Computed values

Calculations on Ba3SrZn2O6 in C2 with PBEsol yield an enthalpy of formation of -2.23 eV atom⁻¹.